When BaVSi2O7 (Cmcm) is calculated with r²SCAN+U, the maximum integrated spin magnetization within an atomic sphere is 0.71 μB.